We ran r2SCAN+rVV10 on the reaction Mn(iPr-amd)2 → Mn(iPr-amd)* + iPr-amd* (Mn(iPr-amd)2 = bis(N,N'-diisopropylacetamidinato)manganese) at a full inhibitor layer of aniline (bound by aniline → C6H6N* + ½ H2; 4.5 per nm²) on bare TiN(100) surface (cell footprint 1.78 nm²) (remark: not checked against measurements; a structure isn't fully relaxed; a surface atom is drawn up, over an unknown barrier; from a constrained structure, not a true saddle) and found that its transition-state energy (relative to the separated reactants) is 6.71 eV, its activation barrier (from the adsorbed state) is 7.43 eV and its shift of the transition-state energy by the inhibitor (inhibited less uninhibited surface, each at its best site) is 8.20 eV.

We ran optB88-vdW//r2SCAN+rVV10 on HfCl4 adsorbed on a full inhibitor layer of p-toluidine (bound by toluidine + OH* → C7H8N* + H2O; 4.2 per nm²), less one molecule per cell, on amorphous HfO2 with 6.7 OH per nm² (1.19 nm² cell) (remark: not checked against measurements; includes a rearrangement of the surface; it binds more strongly between the inhibitors; one patch of a glass that a learned potential made) and found that its molecular adsorption energy (negative if bound) is -0.72 eV.

When the reaction Hf(NMe2)4 → Hf(NMe2)3* + NMe2* (Hf(NMe2)4 = tetrakis(dimethylamido)hafnium) at a full inhibitor layer of diethyl disulfide (bound by Et2S2 → 2 C2H5S*; 2.7 per nm²), less one molecule per cell, on clean W(110) (cell footprint 1.48 nm², gas pressure set to 10 Pa) is calculated with transition-state theory on rev-vdW-DF2//r2SCAN+rVV10 (remark: not checked against measurements; an unconfirmed saddle; the inhibitors move aside, over an unknown barrier; the product can fall back, so it assumes a further step that takes 1 s; the reference layer relaxed to a lower form; with estimated vibrations), the log10 of the net rate per site in s⁻¹, ignoring competing reactions (150 °C) is -15.6, the log10 of the net rate per site in s⁻¹, ignoring competing reactions (250 °C) is -16.4 and the log10 of the net rate per site in s⁻¹, ignoring competing reactions (350 °C) is -16.9.

We ran optB88-vdW//r2SCAN+rVV10 on dicobalt hexacarbonyl tert-butylacetylene adsorbed on a full inhibitor layer of aniline (bound by aniline → C6H6N* + ½ H2; 5.4 per nm²), less one molecule per cell, on clean Cu(111) (cell footprint 1.48 nm²) (remark: not checked against measurements) and found that its molecular adsorption energy (negative if bound) is -1.06 eV.

When the reaction [C3H3N2]* + Ru(tmm)(CO)3 → [C3H3N2]Ru(tmm)(CO)2* + CO (Ru(tmm)(CO)3 = tricarbonyl(trimethylenemethane)ruthenium) at a full inhibitor layer of imidazole (bound by imidazole → C3H3N2* + ½ H2; 4.4 per nm²) on clean Ru(0001) (cell footprint 1.57 nm²) is calculated with r2SCAN+rVV10 (remark: not checked against measurements; a spectator ligand has slipped on or left its metal; an unconfirmed saddle; the top may be a constrained point on the way into the layer), the transition-state energy (relative to the separated reactants) is 0.89 eV and the activation barrier (from the adsorbed state) is 1.53 eV.

When the reaction Co(CO)3(NO) → Co(CO)2(NO)* + CO on OH-terminated amorphous SiO2 (4.1 OH nm⁻²) (cell footprint 1.45 nm²) is calculated with ωB97M-V//r2SCAN+rVV10 (remark: r2SCAN+rVV10 missed its lab check on barriers; its electronic state is in doubt; one patch of a glass that a learned potential made; the slab has a lower form), the activation barrier (from the adsorbed state) is 1.09 eV and the transition-state energy (relative to the separated reactants) is 0.40 eV.